DFT results

We ran PET-OMat-S (machine-learned potential) on Co3PdMn2 (Amm2, orthorhombic) and found that its bulk modulus is 201 GPa.
We ran DFT-PBEsol on LiTaO3 (Pm-3m) and found that its bulk modulus is 209 GPa. Experimentally, LiTaO3 (R3c) has a bulk modulus of 125.9 GPa (single crystal, 298 K, constant E, Reuss value from measured single-crystal elastic constants).
We ran PET-OMat-S (machine-learned potential) on Ge4S2SeTe (R3m, rhombohedral) and found that its bulk modulus is 34 GPa.
When Mg2Ga2Te2Se3 (P-3m1, trigonal) is calculated with DFT (LDA), the bulk modulus is 41 GPa.
We ran PET-OMat-S (machine-learned potential) on CaPdPb4 (Cmcm, orthorhombic) and found that its bulk modulus is 42 GPa.
We ran PET-MAD-S 1.6 (machine-learned potential) on CuPo (F-43m, cubic) and found that its bulk modulus is 61 GPa.
We ran PET-OMAD-S (machine-learned potential) on VRh8 (I4/mmm, tetragonal) and found that its bulk modulus is 273 GPa.
When ordered Pt2Ge0.5Si0.5 (P4/mmm, tetragonal) is calculated with PET-OMat-S (machine-learned potential), the bulk modulus is 182 GPa.
When Sr3Al3Ge2TaO14 (P321) is calculated with DFT-PBEsol, the bulk modulus is 100 GPa.
When Sc8Si (I4/mmm, tetragonal) is calculated with DFT-r2SCAN, the bulk modulus is 62 GPa.
We ran PET-OMat-S (machine-learned potential) on Pt3Al5 (C2/m, monoclinic) and found that its bulk modulus is 115 GPa.
When LiScHf2O6 (R3, rhombohedral) is calculated with SevenNet-0+D3(BJ) (machine-learned potential), the bulk modulus is 136 GPa.